Compound & Space group & Theory & Mean electron effective mass [m_e] \\
\hline
Cs$_2$H$_6$Si & Fm-3m, #225 & r2SCAN & 0.44 \\